Simulation summary

compound & space group & case & measured & method & theoretical VBM–CBM gap [eV] \\
\hline
nickel monoaluminide (NiAl) & R-3m & biaxial ε∥ = +4.5%, (0001) plane & unstrained NiAl (CsCl structure, Pm-3m): band gap = 0 eV (metallic, no gap) & DFT-r2SCAN & 0.00 \\
Mg3FeSi2O8 & Pmc21 & biaxial ε∥ = +1%, (001) plane & - & DFT-PBEsol & 0.21 \\
TeMoO6 & P4mm & cell parameters taken from WMoO6 & - & DFT-r2SCAN & 0.75 \\
NaPdPSe4 & I4/mcm & biaxial ε∥ = -0.5%, (100) plane & - & PBE0@PBE & 2.27 \\